Calculated properties

| Crystal | Symmetry | Case | Method | Remark | Result |
|---|---|---|---|---|---|
| barium molybdenum oxide BaMo2O7 | Pa-3, #205 | - | r2SCAN | - | net magnetization 0.00 Bohr magnetons per atom |
| La3Rh9SiB5 | P-62m | - | LDA | - | bulk modulus B 223 GPa |
| LiGe3As3 | C2/m, #12 | temperature: 300 | Boltzmann equation in r2SCAN+rVV10 | - | Tr(κL)/3 at 300 K from DFT (r2SCAN) and the Boltzmann transport equation 6.78 W/mK; lowest directional κL at 300 K (r2SCAN+vdW) 1.82 W/mK; maximum-to-minimum directional phonon thermal conductivity ratio at 300 K from vdW-corrected r²SCAN 7.8; mode-averaged phonon linewidth normalized by frequency at 300 K in r2SCAN with van der Waals corrections 2.0 %; off-diagonal share of the lattice thermal conductivity at 300 K from r2SCAN Boltzmann transport 1.37 % |
| hafnium beryllium carbide Hf3Be4C5 | R-3m, #166 | - | r2SCAN | - | G-modulus 147 GPa; elastic modulus 359 GPa |
| sulvanite-type Cu3VTe4 | P-43m, #215 | temperature: 300, mass of: V, mass: 180.9 | Boltzmann equation in r2SCAN, with V's mass set to 180.9 | - | off-diagonal share of the phonon thermal conductivity at 300 K from r2SCAN Boltzmann transport with one atomic species assigned a different mass 0.81 %; relative weight of four-phonon processes in the scattering of heat-conducting phonons at 300 K after changing the mass of one atomic species (r2SCAN Boltzmann transport) 9.1 %; phonon MFP at 50% κL accumulation at 300 K from the r2SCAN BTE with the atomic mass of one element modified 108.7 nm; κph,a (300 K, r2SCAN BTE, modified mass for one atomic species) 5.80 W/mK; r2SCAN lattice thermal conductivity κ_lat in the b direction at 300 K from the Boltzmann transport equation with one element's mass altered 5.80 W/mK; c-axis lattice thermal conductivity at 300 K from the Boltzmann transport equation in r2SCAN with the atomic mass of one element altered 5.80 W/mK |
| CsRbNi2Cr3O12 | P213, #198 | temperature: 300 | Boltzmann equation in r2SCAN+U | without scattering by spins | orientation-averaged phonon thermal conductivity at T = 300 K from r²SCAN+U Boltzmann transport calculations 1.04 W/mK; lattice thermal conductivity along the least conductive direction at 300 K (BTE, r2SCAN+U) 1.04 W/mK; r2SCAN+U Boltzmann-transport phonon thermal conductivity anisotropy factor (highest/lowest direction) at T = 300 K 1.00 |
| LiCaPdAgSb2 | R3m, #160 | - | r2SCAN+rVV10, from the optical spectrum | - | ħω_p (Drude) 4.59 eV |
| Os8Al4Ge3Si6 | Cc, #9 | (010) facet | r2SCAN | - | specific surface energy 2.28 J m-2 |
| Hf3GeN | Cmcm | spin-orbit: if heavy | Ziman's formula (on r2SCAN's electron-phonon coupling, with PBEsol's spin-orbit correction) | - | relative increase in electron-phonon resistivity with temperature at 300 K in r²SCAN (spin-orbit correction included, if any) 0.383 % per K |
| intermetallic WRh2 | Immm, #71 | - | r2SCAN | - | mass per unit volume 15.04 g cm⁻³; decomposition energy (negative if stable) 82 meV per atom; E_coh per atom 6.46 eV atom⁻¹; Fermi-level density of states 0.92 per eV per atom |
| (ClF2)(AsF6) | C2/c | - | r2SCAN+rVV10 | - | volume 13.8 A^3/atom |
| Cs4BiSb3 | P21 | (100) surface | r2SCAN | - | specific surface energy 0.16 J m-2 |
| mercury indium oxide HgIn2O4 | Fd-3m, #227 | - | r2SCAN+rVV10 | - | bulk modulus B 147 GPa |
| KNa9In2O8 | Pnma | - | r2SCAN | - | total (electronic + ionic) dielectric constant used for polaron modeling 7.9 |
| ordered Ge0.5Si0.5As | P2/m, #10 | - | r2SCAN, of the electrons alone, at long wavelengths | - | birefringence 0.383; index of refraction 2.638 |
| scandium tin phosphide ScSnP2 | R-3m, #166 | - | r2SCAN | - | G-modulus 57 GPa; elastic modulus 140 GPa |